Simulation summary

- cubic germanium (Ge) (Fd-3m, No. 227), substitutional Zn on the Ge site at the Lomer dislocation core, Burgers vector 1/2⟨110⟩, line along ⟨110⟩, glide plane (001), core structure: 5/7 ring, one defect per 16.1 Å of line: HSE06 on r²SCAN geometries (remark: not checked against measurements; an electronic state is unsure; the crystal between the cell's cores is strongly sheared) equilibrium charge state q at the dislocation core for E_F = E_VBM + 12% of E_g -2 e, ground-state charge of the defect in bulk material away from the dislocation, Fermi level 12% of the gap above the valence band edge -2 e
- 4H-carborundum, F-Mg pair (F_i–Mg_Si), at the h site of Si, total magnetic moment 0 μ_B for q = -1 and 1 μ_B for q = -2, metastable configuration for q = -1: r2SCAN meta-GGA (remark: one charge is never the lowest (negative U); this method missed its lab check) (-/2-) thermodynamic transition level above the valence band edge 1.58 eV, (-/2-) thermodynamic transition level below the conduction band edge 1.03 eV
- SiO2(101)-supported Ta_4 (α-cristobalite phase, 2.4 –OSiMe3 and 2.4 –OH per nm² of surface), most stable configuration found, no reaction with the surface: r²SCAN+rVV10 (remark: this method missed its lab check; an atom lies within the surface; may include a change of the surface itself; includes the cost of raising sunken adatoms to the surface; rests on an intact structure that is metastable against reacting with the surface) E_b/n relative to isolated adatoms (positive = attractive) 3.63 eV, energy required to detach a single atom from the cluster onto the bare surface as an isolated adatom 5.17 eV
- Sn at the coincidence interface of Mo(110) with N-terminated wurtzite AlN(000-1), one solute atom per 0.84 nm², matched at 6:5 surface cells, rotated by 19.5°, AlN strained by 1.4% and -0.6%: RPBE (remark: the same calculation in r2SCAN missed its lab check; an idealized interface, with no sites tried inside the AlN) effect of solute on work of separation, per solute atom, Rice-Wang (positive = cohesion-enhancing, negative = embrittling), Mo-side fracture surface carrying the solute -2.05 eV
- Sn_5 adsorbed on C54-phase TiSi2(001), clean surface: r²SCAN+rVV10 (remark: the thin slab distorts; the surface is metastable, as it has a lower form; this method missed its lab check; reactions weren't searched for, so a lower one may exist) energy of the surface-bond-breaking configuration relative to the lowest-energy intact configuration -0.17 eV
- zinc-blende SiGe (F-43m, No. 216), Co interstitial (Co_i), an ordered alloy, charge 0, spin 3/2, about Td symmetry, nucleus: Ge with 4 Si at 2.40 Å, 4.81 Å from the atom with the most spin, mean of 4 alike: PBEsol on HSE06 geometries (remark: not a gapped ground state in this method; the isotropic part lacks core polarization) ⁷³Ge Fermi contact hyperfine interaction -3.49 MHz, ⁷³Ge axial hyperfine parameter b (defined by A∥ = a + 2b) -0.04 MHz
- trigonal Al3 Ni2 (P-3m1, No. 164), N interstitial (N_i), preferred site, N chemical potential from N2(g): r²SCAN+rVV10 on rescaled r²SCAN geometries (remark: not checked against measurements; the lowest interstitial has a host atom off its site, which may take a high barrier to reach; in the undisturbed crystal it would dissolve less, bind to vacancies more strongly and perhaps move faster) solution energy E_sol excluding zero-point energy 0.53 eV, solution energy E_sol with r²SCAN ZPE 0.54 eV
- hydrolysis of the Si–O bond of Si(OH)3-OH in aqueous solution, 4 additional explicit water molecules, pure water, associative mechanism: ωB97M-V/SMD//B3LYP-D4 (remark: this method missed its lab check) activation free energy at 25 °C (largest rise from the reactants or any earlier minimum) 87.9 kJ mol⁻¹, log₁₀(k_TST/s⁻¹) per bond (pure H₂O, 25 °C) -2.6